LiCrV2O4 [P2/c, No. 13] was studied in r2SCAN+U, where its calculated Eg (direct) equals 1.31 eV.
Within r2SCANh, MgTiO2 [Cm, No. 8] (non-spin-polarized) is found to have a calculated Eg (direct) of 1.02 eV and a crystallographic density Dx of 4.56 g/cm3.
Within r²SCAN, KLa2Cu2As3 [P63/mmc] is found to have a calculated Eg (direct) of 0.68 eV.
Within HSE, LiDyS2 [R-3m] (remark: 4f levels left out) is found to have a calculated Eg (direct) of 3.42 eV.
Within r²SCAN, SrP2O6 [Fdd2, No. 43] is found to have a calculated Eg (direct) of 6.36 eV.
Be4Cl3F5 [P1] was studied in HSE, where its calculated Eg (direct) equals 8.08 eV.
MnCl2·2H2O [C2/m, No. 12] was studied in r2SCAN+rVV10, where its calculated Eg (direct) equals 3.73 eV.
cubic perovskite BaSiO3 [Pm-3m] was studied in HSE, where its calculated Eg (direct) equals 3.16 eV.
Within r²SCAN, La2Cu2O5 [Pbam, No. 55] is found to have a calculated Eg (direct) of 0.84 eV.
Nb2Co2GaSb [P-4m2, No. 115] was studied in HSE, where its calculated Eg (direct) equals 0.81 eV.
Within HSEsol, half-Heusler LiMgBi is found to have a calculated Eg (direct) of 0.81 eV, a calculated band gap including spin-orbit coupling of 0.22 eV, a crystallographic density Dx of 5.29 g/cm3 and a decomposition energy (negative if stable) of 170 meV per atom. In experiments on it, the band gap is 0.4 eV (antifluorite type).
LiMgGaH6 [C2, No. 5] was studied in HSE, where its calculated Eg (direct) equals 5.23 eV.
Rb5Pd2Cl9 [I4/mmm] was studied in r2SCAN+rVV10, where its calculated Eg (direct) equals 0.90 eV.
KSn2Cl5 [I4/mcm, No. 140] was studied in HSE06+D3, where its calculated Eg (direct) equals 3.80 eV, its crystallographic density Dx equals 3.57 g/cm3 and its decomposition energy (negative if stable) equals -12 meV per atom.
BiIn2Te2 [R-3m, No. 166] was studied in HSE, where its calculated Eg (direct) equals 0.27 eV.
SrAl2Se4 [I-4, No. 82] was studied in HSE, where its calculated Eg (direct) equals 3.95 eV.